| Crystal | System | Theory | Remark | Result |
|---|---|---|---|---|
| MoF₆(ads) on freestanding ML-MoS₂ | adsorbed without dissociation, 0.72/nm² | HSE06-D3//r²SCAN+rVV10 | not checked against measurements; the gap nearly closes, so it's sensitive to the cell and method | adsorption energy E_ads (negative = exothermic) -0.43 eV |
| MeCpH adsorbed on Pt(111) | MeCpH: 1-methylcyclopentadiene | r²SCAN+rVV10//rev-vdW-DF2 | the same calculation in rev-vdW-DF2 missed its lab check | E_ads (negative if bound) -2.90 eV; formation energy (reference species: CH₄(g), H₂(g)) 4.42 eV |